Crystal	Space group	System	Functional	Remark	Result	lab value
amorphous ternary oxide containing gallium and zinc in a mole ratio of 1 to 5	-	O atom (neighbours Zn at 1.98 Å (which has 3 O), Zn at 1.99 Å (4 O), Zn at 2.01 Å (4 O), Zn at 2.07 Å (4 O); 2.41 Å from the defect) at an O vacancy holding two H (charge +1; as two H on metals; the missing O was bonded to 2 Ga and 1 Zn; nearest metals Ga at 1.7 Å, Zn at 1.8 Å, Ga at 2.9 Å, Zn at 3.5 Å and Zn at 3.5 Å)	LAK on r2SCAN geometries	a learned potential made the glass; this form is never the stable one in HSE06	l = 0 component of the spin population in the atom's PAW augmentation sphere 0.005 electrons; spin-up minus spin-down p occupancy of the atom's PAW sphere 0.123 electrons	-
gas-phase dissociation ScH(vinyl)2 → Sc(vinyl)2 + H	-	-	ωB97M-V//ωB97X-D3(BJ)	not checked against measurements	0 K bond dissociation energy 3.21 eV	-
zinc blende AlN co-doped with 25% Ca and 25% Zr on the cation sites	-	fully relaxed Al$_{24}$Ca$_{12}$Zr$_{12}$N$_{48}$ supercell, one special quasi-random structure	r2SCAN+rVV10	not checked against measurements	total energy difference with respect to the wurtzite phase 147.1 meV per formula unit	-
bixbyite In2O3	Ia-3	Be on In's site, C2-symmetric In site, charge -1, Be relaxed off the site, no free-carrier scattering, 1e20 defects/cm³	PBEsol (partly with r2SCAN force constants) + T-matrix and Boltzmann transport	the same calculation in r2SCAN missed its lab check on dopants that give free carriers; the defect's scattering is probably a little low	lattice thermal conductivity κ$_{L}$ at 300 K for a boundary mean free path of 20 nm 3.18 W/m-K; lattice thermal conductivity κ$_{L}$ at 300 K for a boundary mean free path of 100 nm 5.10 W/m-K; lattice thermal conductivity κ$_{L}$ at 300 K for a boundary mean free path of 1000 nm 8.43 W/m-K	-
substrate-free ZrO$_{2}$ film 8 cation layers thick, cut parallel to the (-101) plane of the monoclinic P21/c crystal	-	35 Å² surface cell, 3 HF added to each of the top and bottom faces	r2SCAN on r2SCAN+rVV10 geometries	not checked against measurements; sensitive to the arrangement of H	abs(E$_{vac}$(top face) − E$_{vac}$(bottom face)) 0.00 eV	-
Ge–Si bond oxidation in GeH$_{2}$(SiH$_{3}$)-SiH$_{3}$ (SiGe model cluster) by aqueous HO$_{2}$⁻	-	1 further explicit water, etchant at 1 mol/L, multistep oxidation	r2SCAN-D4/SMD//B3LYP-D4	this method missed its lab check; with so few waters the separated reactants lie too high, so the etchant seems too reactive; ωB97M-V's barriers for Ge and SiGe are far above those from measured etch rates	free energy of activation ΔG$_{act}$ (25 °C, max. rise from reactants or any prior minimum) 28.6 kJ/mol; log₁₀(k$_{TST}$/s⁻¹) per bond (25 °C, [etchant] = 1 M) 7.8	-
attack of F⁻(aq) that cleaves the In–O linkage in In(OH)$_{2}$(H$_{2}$O)–OSi(OH)$_{3}$ (a molecular model of indium silicate)	-	explicit solvation by 3 further H2O, 1 mol dm⁻³ etchant, mechanism in which the metal first coordinates the new ligand	PBE0-D3(BJ)/SMD//B3LYP-D4	this method missed its lab check; the metal has fewer neighbors than in many solids, so may react far more easily than its film; the metal may hold too few waters; ωB97M-V's barriers on metals are below measured ones; forms with a further bridge, which can be much lower, were left out	free energy of activation ΔG$_{act}$ (25 °C, max. rise from reactants or any prior minimum) 28.6 kJ/mol; log₁₀(k$_{TST}$/s⁻¹) per bond (25 °C, [etchant] = 1 M) 7.8	-
a-WO$_{3}$ with 4.1 OH/nm² (W native oxide model)	-	reaction O-H* + Mo(C6H6)2 → O-Mo(C6H6)(C6H6·H)*, 1.46 nm² supercell	optB88-vdW//r2SCAN+rVV10	r2SCAN+rVV10 missed its lab check on barriers; a lower path may exist; a spin crossing wasn't calculated; a structure isn't fully relaxed; one patch of a glass that a learned potential made; the path was followed in a higher electronic state	transition-state energy relative to the separated reactants -0.45 eV	-
a-InGaZnO$_{4}$ cooled at a rate of 270 × 10¹² K/s	-	O atom (neighbours Zn at 1.95 Å (which has 3 O), Zn at 2.07 Å (4 O), In at 2.16 Å (5 O), In at 2.20 Å (5 O); 2.7 Å from the defect) at an O vacancy holding two H (charge 0; as two H on metals; the missing O was bonded to 1 In, 1 Ga and 2 Zn; nearest metals Ga at 1.8 Å, Zn at 2.0 Å, In at 2.2 Å, Zn at 2.3 Å and In at 3.6 Å)	r2SCAN	not checked against measurements; a learned potential made the glass; with the core hole its sign may differ	O 1s binding energy shift in the initial-state approximation, relative to the O mean in the pristine film -0.04 eV; initial-state O 1s core-level shift (CLS) from the same atom's binding energy in the pristine structure 0.34 eV	-
Au	Fm-3m, no. 225	Ru on a lattice site (Ru$_{\mathrm{Au}}$)	RPBE	-	m$_{loc}$ (solute) 0.0 Bohr magnetons; difference in total spin moment between the defective and perfect supercells, M(defect) − M(perfect) 0.0 Bohr magnetons	-
Pb	Fm-3m, no. 225	(100) slab, unreconstructed surface	r2SCAN+rVV10 on rescaled PBEsol geometries	not checked against measurements	electron work function 3.90 eV	work function = 4.01 eV ((100) face)
clean GaAs(001)-c(4×4)β surface	-	neutral Al atom on Ga's site, 1.28 nm² surface cell	HSE06-D3(BJ)//r2SCAN+rVV10	r2SCAN+rVV10 missed its lab check	segregation energy from the ninth atomic layer to the third atomic layer (negative if favourable) 0.02 eV; segregation energy from the ninth atomic layer to the fifth atomic layer (negative if favourable) -0.01 eV; segregation energy from the ninth atomic layer to the seventh atomic layer (negative if favourable) 0.00 eV	-
zinc-blende GaP	F-43m, no. 216	P vacancy (V$_{\mathrm{P}}$), charge +2, spin 1/2, about C3v symmetry, nucleus: Ga with 4 P at 2.35 to 2.39 Å, 3.66 Å from the atom with the most spin, mean of 3 alike	r2SCAN on HSE06 geometries	this charge is never the stable one; the isotropic part lacks core polarization; in a test radical the isotropic part was over 25% off the all-electron value	isotropic hf interaction constant a of ⁶⁹Ga 12.8 MHz; axial hyperfine coupling constant b of ⁶⁹Ga (with A∥ = a + 2b) 1.60 MHz	-
Cu	Fm-3m	under a constant hydrostatic pressure of 8 GPa, in shear on (111) along [11-2], other stresses relaxed, stress and strain counted from the hydrostatic state	r2SCAN	-	minimum Cu–Cu distance at maximum stress among atoms that are neighbors in the unstrained crystal 2.45 Å; maximum Cu-Cu distance at maximum stress among pairs that are neighbors at zero strain 2.62 Å	-
fluorosilicate glass (SiOF) with 7% F (modelled as Si36F8O68)	-	reaction Si-F + H2O → Si-OH + HF of one molecule with one Si-F bond, at one 1.58 Å bond picked as typical, with the attacked Si bonded to F at 1.58, O at 1.60, O at 1.61 and O at 1.61 Å, and the leaving F to 1 Si, at the transition state	r2SCAN+rVV10	the glass is a bond-switching model	QTAIM charge of the attacked Si center 3.27 e; q$_{Bader}$(leaving F) -0.80 e; QTAIM charge of the molecule's O atom -1.39 e; transferred-H Bader charge 0.69 e	-
gas-phase proton-transfer reaction Co(CH$_{2}$CHCH$_{2}$)(CO)$_{3}$ + HCl → CoCl(CO)$_{3}$ + CH$_{3}$CHCH$_{2}$	-	-	ωB97X-D3(BJ)	-	activation entropy at 298 K and 1 bar relative to the separated reactants on the singlet surface -139.1 J/(mol K); ΔZPE‡ (singlet, relative to separated reactants) -3.0 kJ/mol	-
initially bare Si(100), with buckled dimers (p(2×2)), then modified (added HCl: 0.8 per nm²)	-	recoil ejection of SiCl from the surface, kick along the outward normal to the group SiCl as a whole, which has 3 Si-Si bonds to the surface and whose Si lies 1.94 Å below the highest atom, 1.18 nm² cell at 0 K	PBEsol on r2SCAN geometries	the same calculation in r2SCAN missed its lab check on differences between elements' cohesive energies	rigid separation energy of neutral SiCl from the surface (no atoms relaxed) 6.30 eV	-
the reaction Ti(N(CH3)2)Cl2* → TiCl2* + N(CH3)2* on Al-terminated Al3Ti(110)	-	-	optB88-vdW//rev-vdW-DF2	the same calculation in rev-vdW-DF2 missed its lab check	activation barrier relative to the adsorbed reactant 0.91 eV	-
parallel-aligned WSe$_{2}$ bilayer undergoing in-plane interlayer translation from AbA BcB to AbA CaC registry	-	site letters run upward through the stack, cations lowercase and anions uppercase	optB86b-vdW	not checked against measurements; sensitive to the choice of valence shells	interlayer binding energy E$_{b}$ 24.60 meV/Å²; sliding barrier ΔE 15.81 meV per unit cell; interlayer slip barrier per unit interface area 1.680 meV/Å²; maximum interlayer shear stress 447 MPa	-
isolated neutral Tc–Ru atom pair	-	for the lowest state found, signed by the polarity of the ruthenium end	scalar-relativistic r2SCAN	-	dipole moment μ at an interatomic distance of 0.3 Å 0.20 D; dipole moment μ at an interatomic distance of 0.35 Å -3.40 D; dipole moment μ at an interatomic distance of 0.4 Å -0.11 D; dipole moment μ at an interatomic distance of 0.45 Å -0.51 D; dipole moment μ at an interatomic distance of 0.5 Å -0.59 D; dipole moment μ at an interatomic distance of 0.6 Å 0.19 D	-
isolated antimony adatom on an unsupported 2H-MoTe$_{2}$ monolayer	-	-	r2SCAN+rVV10 + SOC	such values missed their lab check	trap level E$_{t}$ − E$_{v}$ (1+/0) 0.03 eV; trap depth E$_{c}$ − E$_{t}$ (1+/0) 1.01 eV; (+1/0) transition level referenced to vacuum -4.91 eV; trap level E$_{t}$ − E$_{v}$ (0/1−) 1.11 eV; trap depth E$_{c}$ − E$_{t}$ (0/1−) -0.07 eV; (0/-1) transition level referenced to vacuum -3.84 eV	-
wurtzite CdSe	P63mc	P on Se's site	HSE06	a charge may not be stable; a lower state may be missing; a further charge may be stable; not checked against measurements	maximum stable charge state, q$_{max}$ 3 e	-
Zr substituting for Ni at the Σ9 (221)[1-10] symmetric tilt grain boundary in CsCl-type NiAl	-	one Zr atom per 0.25 nm² of boundary, pulled along its normal at 0 K with the lateral lattice held, 56-site bicrystal 4.0 Å across at its narrowest with boundaries 14 Å apart	PBEsol	not checked against measurements; a lower structure of the boundary may exist	last normal stress before it first gives way 10.4 GPa	-
gas-phase ligand-exchange reaction BBr$_{3}$ + Zn(C$_{2}$H$_{5}$)$_{2}$ → BBr$_{2}$CH$_{2}$CH$_{3}$ + Zn(C$_{2}$H$_{5}$)Br	-	-	PW6B95-D3(BJ)//ωB97X-D3(BJ)	not checked against measurements	ΔH$_{r}$(T = 298 K) -139.5 kJ/mol	-